DFT results

formula  symmetry  case  method  remark  result  measured
Al2WO6  P-31m  at 2.5 GPa  DFT (r2SCAN)  -  volumetric strain -0.905 %  -
Ge1 S4 Sn1  Pc  -  PET-MAD-S 1.6 (machine-learned potential)  -  shear modulus (VRH average) 14.15 GPa; Young's modulus (Voigt–Reuss–Hill average) 34.60 GPa; maximum phonon frequency at Γ (simulation cell) 406.0 cm^-1; alloy formation enthalpy from the Pna21 parent compounds SnS2 and GeS2 -3.543 meV per atom; VRH Poisson's ratio 0.222; v_L (polycrystal) 3.410 km/s  -
Mn-Al compound MnAl2  P6/mmm  -  HISS  not the ground state  cell volume per atom 16.8 Å^3/atom  -
Er4Au3Li  P4/mmm  -  PET-OMat-S (machine-learned potential)  not the ground state  formation energy from the elements -0.65 eV per atom  -
Al1 B1 Ga2 P4  P3m1  -  hybrid DFT (HSE06)  -  calculated smallest direct gap 1.398 eV  -
cesium cadmium arsenide CsCdAs  P4/nmm  -  PET-MAD-S 1.6 (machine-learned potential)  -  shear modulus (VRH average) 13.29 GPa; Young's modulus (Voigt–Reuss–Hill average) 32.62 GPa; second-order elastic constant C11 46.72 GPa; second-order elastic constant C12 7.24 GPa; second-order elastic constant C13 12.67 GPa; second-order elastic constant C33 25.35 GPa  -
calcium tin sulfide CaSn2S3  I4/mmm  -  MN15-L  -  calculated smallest direct gap 0.277 eV  -
Cu-Rh-Al compound Cu3RhAl4  Im-3m  -  HISS  doubtful: the cell and its end members may not have kept one structure  alloy formation enthalpy from the Pm-3m parent compounds RhAl and CuAl -68.70 meV per atom  -
MgBeGe2P4  I-4  -  DD-PBE0  -  calculated VBM–CBM gap 1.80 eV  -
C3 Mg2 N6 Zn1  C2/m  at p = 16 GPa  hybrid DFT (HSE06)  -  calculated VBM–CBM gap 4.56 eV  -
As1 Ca2 P1 Zn1  Cmc2_1  -  r2SCAN+D3(BJ)  -  mean electronic dielectric constant ε_∞ 8.803; orientationally averaged refractive index in the long-wavelength limit 2.967  -
gallium tantalum oxide GaTaO4  Cmmm  -  DFT (r2SCAN)  -  cell volume per atom 10.9 Å^3/atom  -
Zr-Nb-Al compound ZrNbAl6  C2/m  -  DFT (PBEsol)  without LO-TO splitting  highest Γ-point phonon frequency 346 cm^-1  -
Ru-Al compound RuAl2  I4/mmm  -  GAM  -  cell volume per atom 13.7 Å^3/atom  -
SrRuIrSi2  I-4m2  -  PET-OMat-S (machine-learned potential)  -  bulk modulus B_0 93 GPa  -
rubidium yttrium thallium sulfide RbY2TlS4  P-6m2  -  DFT-LDA  -  cell volume per atom 24.8 Å^3/atom  -
Cu-In-Sn compound Cu10InSn  C2/m  -0.8% equibiaxial strain in (010)  DFT (r2SCAN)  -  cell volume per atom 13.0 Å^3/atom  -
Al1 Ga3 P2 Sb2  Cmm2  +4.5% strain applied along the [001] axis  hybrid DFT (HSE06)  -  calculated VBM–CBM gap 0.78 eV  -
Al1 As3 In3 Sb1  R3m  -  r2SCAN+D3(BJ)-ATM  -  electron band mass 0.03 m_0  -
As1 Ga4 N3  P3m1  -3% strain applied along the [1-100] axis  hybrid DFT (HSE06)  -  density of states N(E) averaged over approximately E_F ± 0.2 eV 0.042 states/eV per atom; energy relative to the unstrained structure 8.900 meV per atom; uniaxial stress σ (positive in tension) -6.886 GPa  -
zirconium tungsten boride ZrW3B4  Pmm2  -  rev-vdW-DF2  -  density of states N(E) averaged over approximately E_F ± 0.2 eV 0.342 states/eV per atom  -
Ag2 Ba1 S2 Se2 Sn1  C2  -1% equibiaxial strain in (001)  DFT (PBEsol)  doubtful: the gap is so narrow that the bands may be crossed or inverted  calculated VBM–CBM gap 0.04 eV  -
Mg-Ru-Sn compound Mg2RuSn  P6_3/mmc  -  vdW-DF-cx  -  density of states N(E) averaged over approximately E_F ± 0.2 eV 0.607 states/eV per atom  -
MgAl2S4  P-42m  -  DFT (r2SCAN)  without LO-TO splitting  highest Γ-point phonon frequency 491 cm^-1  -
S1 Se1 Sn1  I4_1md  +1% strain applied along the [110] axis  PET-MAD-S 1.6 (machine-learned potential)  -  energy relative to the unstrained structure 0.302 meV per atom; uniaxial stress σ (positive in tension) 0.414 GPa  -
copper antimonide Cu5Sb  C2/m  -  rev-vdW-DF2  -  density of states N(E) averaged over approximately E_F ± 0.2 eV 0.280 states/eV per atom  -
Al3 As2 Sb1  Imm2  -  DD-RSH-CAM  -  calculated VBM–CBM gap 1.72 eV  -
Ge1 N2 O1 Si1  Cm  +0.5% equibiaxial strain in (001)  DFT-LDA  -  calculated smallest direct gap 3.817 eV  -
indium gallium phosphide InGaP2  R3m  -  DFT-LDA  -  calculated smallest direct gap 0.505 eV  Ga0.5In0.5P (alloy, F-43m): band gap = 1.85 eV (direct)
La4 S4 Se1 Te1  C2/m  -  DFT (PBEsol)  -  cell volume per atom 33.5 Å^3/atom  -
Y2HfN2  C2/m  -  r2SCAN+D3(BJ)  -  cell volume per atom 16.5 Å^3/atom  -
Zn-Li compound ZnLi3  Pm-3m  at the lattice parameters of ZnAg3  hybrid DFT (HSE06)  without LO-TO splitting  highest Γ-point phonon frequency 395 cm^-1  -